{"formula": "gas-phase ion-pair formation e⁻ + Hf(NMe2)3(SMe) → Hf(NMe2)3⁺ + SMe⁻ + e⁻", "xc": "ωB97M-V//ωB97X-D3(BJ)", "remark": "not checked against measurements", "thermochemical reaction threshold ΔE(0 K) [eV]": 7.58}
{"formula": "AlN, layered hexagonal, buckling suppressed by constraint, cation-site dopants Zn (8.33%) and Hf (8.33%)", "case": "clamped to the wurtzite phase's (0001) plane at -2% biaxial strain, one quasi-random Al40Zn4Hf4N48 cell", "xc": "r²SCAN+rVV10", "average Bader charge of Al [e]": 2.52, "average Bader charge of Zn [e]": 1.10, "average Bader charge of Hf [e]": 2.32, "average Bader charge of N [e]": -2.39}
{"formula": "layered hexagonal (held flat) AlN with Ca on 16.7% of the cation sites and Hf on 16.7% of the cation sites", "case": "clamped to the wurtzite phase's (0001) plane at -2% biaxial strain, one quasi-random Al32Ca8Hf8N48 cell", "xc": "HSE06 on r²SCAN+rVV10 geometries", "remark": "not checked against measurements", "VBM relative to the wurtzite film's VBM (anion-aligned) [eV]": 0.17, "conduction band offset (this phase's CBM minus the wurtzite film's, aligned on the anions) [eV]": -0.18}
{"formula": "a-HfO2 (6.7 OH/nm²)", "case": "Cl atom (in Cl5W; bonded to W, and to Hf of the surface) of reacted WCl6 (split into Cl5W (on Hf and O) and Cl (on Hf)), coverage 0.84 per nm²", "xc": "HSE06 ΔSCF on r²SCAN+rVV10 geometries", "remark": "not checked against measurements; one small patch, and a learned potential made the glass; other products may be lower", "Cl 2p3/2 binding energy shift relative to Cl bonded to W in gas-phase WCl6 [eV]": -1.80}
{"formula": "amorphous Nb2O5", "case": "one N2 molecule", "xc": "PBE0-D3(BJ) on r²SCAN+rVV10 geometries", "remark": "not checked against measurements; a learned potential made the glass; in some cells the energy may include a settling of the glass", "solution energy at the most stable site (relative to the free gas, negative if bound, median of 5 cells) [eV]": -0.20}
{"formula": "bare rutile SnO2(110)", "case": "ordered monolayer of the carboxylic acid C13H23F3O2 (R-COOH → RCOO* + H*, R = 12,12,12-trifluorododecyl, H* on a surface anion)", "xc": "optB88-vdW on rev-vdW-DF2 geometries", "remark": "not checked against measurements; sensitive to the slab's thickness; a small difference, which magnifies errors", "grafting energy per additional molecule between grafting densities of 2.33 and 3.11 nm⁻² (negative = favourable) [eV]": -3.3}
{"formula": "the reaction Al(N(CH3)2)2(iPr-amd)* → Al(N(CH3)2)2* + iPr-amd* on Al/Cu-terminated θ-CuAl2(101)", "case": "iPr-amd: N,N'-diisopropylacetamidinate", "xc": "rev-vdW-DF2", "remark": "this method puts whole depositions too far uphill", "ΔEr (each adsorbed species calculated separately) [eV]": 0.05}
{"formula": "1T-HfS2", "case": "lanthanum substitutional on hafnium, with chemical potentials relative to the elements of 0 eV for La and 0 eV for Hf", "xc": "r²SCAN+rVV10 with HSE06 band edges", "remark": "not converged with the cell's size; not checked against measurements", "defect formation energy at the valence band maximum (q = +3) [eV]": 0.74}